Simulation summary

inverse spinel magnesium orthotitanate in Imma, #74 / GGA-PBEsol / volume: 10.7 Å³ per atom
Ti2MoRh in Fm-3m, #225 / r²SCAN / volume: 15.0 Å³ per atom